| formula | space group | case | method | remark | result |
|---|---|---|---|---|---|
| Ag2SnBiTe4 | Imma, orthorhombic | Imma chemical order, 62% hetero-pairs | DFT (r2SCAN) | - | near-Fermi-level density of states (DOS, window half-width ≈ 0.4 eV) 0.388 states/eV per atom; ΔE vs. P2/m order 55.00 meV per atom |
| Ta5VRhNi | P1, triclinic | - | DFT (PBEsol) | - | near-Fermi-level density of states (DOS, window half-width ≈ 0.4 eV) 0.866 states/eV per atom |
| CoNi2Cu3Al6 | Pm, monoclinic | - | hybrid DFT (HSE06) | - | near-Fermi-level density of states (DOS, window half-width ≈ 0.4 eV) 0.195 states/eV per atom; spin polarization around the Fermi energy -6.67 %; maximum atom-resolved spin moment 1.296 μ_B |
| Zn2V3MnO8 | R-3m, rhombohedral | under biaxial strain of -0.75% in the (0001) plane | DFT (r2SCAN) | - | near-Fermi-level density of states (DOS, window half-width ≈ 0.4 eV) 0.423 states/eV per atom; spin polarization around the Fermi energy 99.51 %; maximum atom-resolved spin moment 3.821 μ_B |
| CrSbS4 | - | freestanding sheet | DFT (LDA) | not the ground state | near-Fermi-level density of states (DOS, window half-width ≈ 0.4 eV) 0.396 states/eV per atom; spin polarization around the Fermi energy 59.61 %; maximum atom-resolved spin moment 2.835 μ_B |
| Co6Sn5Al | Cmmm | spins alternating (001) planes | DFT (PBEsol) | - | near-Fermi-level density of states (DOS, window half-width ≈ 0.4 eV) 0.784 states/eV per atom; maximum atom-resolved spin moment 0.537 μ_B; energy relative to the ferromagnetically initialized state 19.04 meV per Co atom |
| TiCo6Ge6 | P6/mmm | -1.5% uniaxial strain along [0001] | optB88-vdW | - | near-Fermi-level density of states (DOS, window half-width ≈ 0.4 eV) 0.735 states/eV per atom |
| Sc5Hf3C8 | R-3m, rhombohedral | - | hybrid DFT (HSE06) | - | near-Fermi-level density of states (DOS, window half-width ≈ 0.4 eV) 0.450 states/eV per atom |
| Mn14RuCo | P4/mmm, tetragonal | - | DFT (PBEsol) | - | near-Fermi-level density of states (DOS, window half-width ≈ 0.4 eV) 1.451 states/eV per atom |
| Fe2Ru9Cu | P4/mmm, tetragonal | +1.5% biaxial strain in (001), no Poisson relaxation | DFT (r2SCAN) | doubtful | near-Fermi-level density of states (DOS, window half-width ≈ 0.4 eV) 1.004 states/eV per atom; spin polarization around the Fermi energy -7.04 %; maximum atom-resolved spin moment 2.799 μ_B; energy difference ΔE with respect to the unstrained lattice 8.593 meV per atom; mean in-plane stress σ_∥ (positive = tensile) 7.294 GPa |
| Cu2ZnGeTe4 | Aem2, orthorhombic | - | BLYP | - | near-Fermi-level density of states (DOS, window half-width ≈ 0.4 eV) 0.160 states/eV per atom |
| Mn3IrRhTe8 | Cm | at 4 GPa | DFT (PBEsol) | - | near-Fermi-level density of states (DOS, window half-width ≈ 0.4 eV) 0.658 states/eV per atom; spin polarization around the Fermi energy -5.92 %; maximum atom-resolved spin moment 3.144 μ_B |
| InB6N4As3 | Imm2 | -2.4% biaxial strain in the (010) plane | DFT (r2SCAN) | - | near-Fermi-level density of states (DOS, window half-width ≈ 0.4 eV) 0.057 states/eV per atom; energy difference ΔE with respect to the unstrained lattice 18.60 meV per atom; mean in-plane stress σ_∥ (positive = tensile) -12.13 GPa |
| WCrSi4C6 | P3m1, trigonal | under biaxial strain of +0.8% in the (0001) plane | DFT (PBEsol) | - | near-Fermi-level density of states (DOS, window half-width ≈ 0.4 eV) 0.263 states/eV per atom; spin polarization around the Fermi energy 14.72 %; maximum atom-resolved spin moment 1.846 μ_B; energy difference ΔE with respect to the unstrained lattice 2.032 meV per atom; mean in-plane stress σ_∥ (positive = tensile) 3.957 GPa |
| La3Cu7Pd2 | R-3m, rhombohedral | - | hybrid DFT (HSE06) | - | near-Fermi-level density of states (DOS, window half-width ≈ 0.4 eV) 0.429 states/eV per atom |
| Mn7S2Te5 | R3m | on the lattice of Zn7S2Te5 | DFT (r2SCAN) | - | near-Fermi-level density of states (DOS, window half-width ≈ 0.4 eV) 0.278 states/eV per atom; spin polarization around the Fermi energy -57.47 %; maximum atom-resolved spin moment 4.462 μ_B |
| Sc3Ag3VS8 | R-3m, rhombohedral | keeping the Sc3Ag3VSe8 lattice | HISS | - | near-Fermi-level density of states (DOS, window half-width ≈ 0.4 eV) 0.304 states/eV per atom; spin polarization around the Fermi energy 48.77 %; maximum atom-resolved spin moment 1.968 μ_B |
| HfZrTiVS8 | P2/m, monoclinic | - | DFT (LDA) | - | near-Fermi-level density of states (DOS, window half-width ≈ 0.4 eV) 0.369 states/eV per atom; spin polarization around the Fermi energy 54.69 %; maximum atom-resolved spin moment 0.958 μ_B |
| Hf2MnPt9 | I4/mmm, tetragonal | - | DFT (PBEsol) | not the ground state | near-Fermi-level density of states (DOS, window half-width ≈ 0.4 eV) 0.554 states/eV per atom; spin polarization around the Fermi energy 20.66 %; maximum atom-resolved spin moment 4.038 μ_B |
| Al3B5N5P3 | P3m1 | - | DFT (r2SCAN) | - | near-Fermi-level density of states (DOS, window half-width ≈ 0.4 eV) 0.280 states/eV per atom |
| Ti6Fe2Co3Ir | I4mm, tetragonal | under biaxial strain of -1.5% in the (110) plane | DFT (r2SCAN) | doubtful | near-Fermi-level density of states (DOS, window half-width ≈ 0.4 eV) 0.558 states/eV per atom; spin polarization around the Fermi energy 53.69 %; maximum atom-resolved spin moment 1.454 μ_B; energy difference ΔE with respect to the unstrained lattice 6.200 meV per atom; mean in-plane stress σ_∥ (positive = tensile) -4.894 GPa |
| La4FeCuCo2Ge8 | Cm, monoclinic | under 7.5 GPa pressure | DFT (LDA) | - | near-Fermi-level density of states (DOS, window half-width ≈ 0.4 eV) 0.559 states/eV per atom |
| VSn4 | I-42m | +2% uniaxial strain along [100] | DFT (PBEsol) | - | near-Fermi-level density of states (DOS, window half-width ≈ 0.4 eV) 0.631 states/eV per atom; maximum atom-resolved spin moment 1.220 μ_B; energy difference ΔE with respect to the unstrained lattice 1.289 meV per atom; uniaxial stress σ (positive in tension) 0.580 GPa |
| Zr8Cu2FeNi | P422, tetragonal | shear strain of +1.8% between the [001] and [110] directions | DFT (PBEsol) | - | near-Fermi-level density of states (DOS, window half-width ≈ 0.4 eV) 1.212 states/eV per atom; energy difference ΔE with respect to the unstrained lattice 0.493 meV per atom; shearing stress 0.492 GPa |
| YAl2B5N8 | P3m1, trigonal | - | rVV10 | - | near-Fermi-level density of states (DOS, window half-width ≈ 0.4 eV) 0.112 states/eV per atom |
| Ta2TiWCo8 | P-4m2, tetragonal | - | DFT (PBEsol) | - | near-Fermi-level density of states (DOS, window half-width ≈ 0.4 eV) 1.462 states/eV per atom; spin polarization around the Fermi energy -11.16 %; maximum atom-resolved spin moment 0.370 μ_B |
| Fe2Pd7 | Fmmm, orthorhombic | ferromagnetic order | BEEF-vdW | - | near-Fermi-level density of states (DOS, window half-width ≈ 0.4 eV) 0.834 states/eV per atom; spin polarization around the Fermi energy -45.89 %; maximum atom-resolved spin moment 3.161 μ_B |
| TaSe5 | Cmcm, orthorhombic | under 1.5 GPa pressure | vdW-DF-cx | - | near-Fermi-level density of states (DOS, window half-width ≈ 0.4 eV) 0.350 states/eV per atom |
| MnCoC2 | Amm2, orthorhombic | under 6 GPa pressure | DFT (PBEsol) | - | near-Fermi-level density of states (DOS, window half-width ≈ 0.4 eV) 0.480 states/eV per atom |
| TaTiW2 | Pm-3m, cubic | - | DFT (PBEsol) | - | near-Fermi-level density of states (DOS, window half-width ≈ 0.4 eV) 1.141 states/eV per atom; ΔE vs. Fm-3m order 10.13 meV per atom |
| Nb3MoCu2Al6 | P3m1, trigonal | shear strain of +3% between the [11-20] and [0001] directions | DFT (r2SCAN) | - | near-Fermi-level density of states (DOS, window half-width ≈ 0.4 eV) 0.309 states/eV per atom; energy difference ΔE with respect to the unstrained lattice 4.881 meV per atom; shearing stress 3.498 GPa |
| Hf7Rh6 | R-3m, rhombohedral | - | DFT (PBEsol) | - | near-Fermi-level density of states (DOS, window half-width ≈ 0.4 eV) 0.797 states/eV per atom |